First-principles data

Q: What does HISS+SOC give for Al5Ge3 (P1) (on the lattice of Si5Ge3)?
A: The density of states within about 0.2 eV of the Fermi level is 0.370 states/eV per atom.

Task: estimate the PET-OMat-S+D3(BJ) (machine-learned potential) result for Si3GeTe4I4 (P1).
Answer: volume 34.8 Å³/atom

Task: estimate the r2SCAN+D3(BJ) result for AlTe (P-3m1).
Answer: calculated band gap 1.20 eV

Q: What does DFT (PBEsol) give for Ba2WO5 (Pnma) (+3% uniaxial strain along [001], other dimensions held)?
A: The lowest optical phonon at the zone centre (negative if imaginary) is 41.73 cm⁻¹, the mean electronic relative permittivity is 4.560 and the long-wavelength refractive index (mean over directions) is 2.135.

Q: What does PET-OMAD-S+D3(BJ) (machine-learned potential) give for Sc2SSe2 (R-3m)?
A: The elastic constant C44 is 24.88 GPa and the Poisson's ratio (Hill average) is 0.224.

Q: What does r2SCAN meta-GGA give for Na2SiSeO6 (R3) (+0.75% biaxial strain in the (11-20) plane)?
A: The calculated smallest direct gap is 3.738 eV.

Task: estimate the PET-OMAD-S (machine-learned potential) result for RuAl2 (I4/mmm) (+0.75% uniaxial strain along [001]) (remark: without LO-TO splitting).
Answer: highest zone-center phonon frequency 423 cm-1

Task: estimate the HSE06+D3(BJ) result for ZrNBr (Pmmn).
Answer: calculated band gap 2.92 eV

Task: estimate the rev-vdW-DF2 result for PbSO (P21212) (remark: doubtful: it includes the strain energy of another functional's geometry).
Answer: energy of mixing from PbO2 and PbS2 in the Pbcn structure 52.95 meV/atom

Task: estimate the DSH result for Ca3Al2As4 (C2/c) (+1.2% biaxial strain in the (010) plane).
Answer: calculated smallest direct gap 1.958 eV

Task: estimate the r2SCAN meta-GGA result for ordered Mg0.5Zn0.5BeS2 (P-42m) (+1% biaxial strain in the (001) plane).
Answer: volume 17.8 Å³/atom

Q: What does PET-MAD-S 1.6 (machine-learned potential) give for PoAl2S4 (I4/m)?
A: The bulk modulus is 23 GPa.

Task: estimate the PBEsol+DMFT result for VP (Cmcm).
Answer: largest lasting moment of a d shell in the paramagnet 0.231 μB, largest instantaneous moment of a d shell 1.849 μB and mass enhancement of the quasiparticles 1.268

Q: What does r2SCAN meta-GGA give for La2PtNiZn4 (Amm2) (on the lattice of La2PtAuZn4)?
A: The density of states within about 0.2 eV of the Fermi level is 0.515 states/eV per atom.

Q: What does HSE06 hybrid DFT give for ZrTi2AgN (P4/mmm)?
A: The lowest optical phonon at the zone centre (negative if imaginary) is 119.4 cm⁻¹.

Task: estimate the DFT (PBEsol) result for WGa3 (Pmm2) (remark: without LO-TO splitting).
Answer: highest zone-center phonon frequency 227 cm-1